{"compound": "Rh", "system": "neutral lattice vacancy, Rh-rich", "method": "r2SCAN+rVV10", "E_form [eV]": 1.96, "observed": "Rh (Fm-3m): vacancy formation energy 1.71 eV"}
{"compound": "Lu3HfN4", "space_group": "Cmmm, #65", "system": "neutral vacant N site, N-rich", "method": "DFT (r2SCAN)", "E_form [eV]": 4.60}
{"compound": "laihunite (Fe3Si2O8)", "system": "neutral vacant O site, O-rich", "method": "DFT (r2SCAN)", "E_form [eV]": 4.06}
{"compound": "La3GaO6", "space_group": "Cmc21", "system": "neutral O vacancy, O-rich", "method": "DFT (r2SCAN)", "E_form [eV]": 4.90}
{"compound": "In2GeTe", "space_group": "I-42d, #122", "system": "neutral vacant Te site, Te-rich", "method": "r2SCANh", "E_form [eV]": 3.02}
{"compound": "AgInS2", "space_group": "P-4m2", "system": "neutral Ag vacancy, Ag-rich", "method": "r2SCAN+rVV10", "E_form [eV]": 0.87}
{"compound": "Ta3SiC2", "space_group": "P63/mmc, #194", "system": "neutral vacant C site, C-rich", "method": "DFT (r2SCAN)", "E_form [eV]": 0.57}
{"compound": "NdGaSb2", "space_group": "I-42d, #122", "system": "neutral vacant Ga site, Ga-rich", "method": "DFT (r2SCAN)", "E_form [eV]": 1.01}
{"compound": "Pb3ZrTi2O9", "space_group": "Pmm2, #25", "system": "neutral vacant O site, O-rich", "method": "r2SCAN+U", "E_form [eV]": 5.22}
{"compound": "Tb2Ir2Ge", "space_group": "C2/c, #15", "system": "neutral vacant Tb site, Tb-rich", "method": "DFT (r2SCAN)", "E_form [eV]": 3.07}
{"compound": "Tl2ZnGeTe4", "space_group": "I-42m, #121", "system": "neutral vacant Te site, Te-rich", "method": "r2SCAN+rVV10", "E_form [eV]": 1.35}
{"compound": "Cs2Cu2ThS4", "space_group": "C2/m, #12", "system": "neutral vacant Cu site, Cu-rich", "method": "DFT (r2SCAN)", "E_form [eV]": 0.72}
{"compound": "Sc2V3O8", "space_group": "P-1, #2", "system": "neutral vacant vanadium site, V-rich", "method": "r2SCAN+U", "E_form [eV]": 4.09}
{"compound": "Li2CuO2", "space_group": "Immm, #71", "system": "neutral vacant O site, O-rich", "method": "r2SCAN+U", "E_form [eV]": 3.67}
{"compound": "ZnAl2GeN4", "space_group": "Pc, #7", "system": "neutral vacant N site, N-rich", "method": "DFT (r2SCAN)", "E_form [eV]": 4.55}
{"compound": "ordered Mg0.5Cd0.5Se", "space_group": "P-4m2, #115", "system": "neutral vacant Mg site, Mg-rich", "method": "DFT (r2SCAN)", "E_form [eV]": 5.46}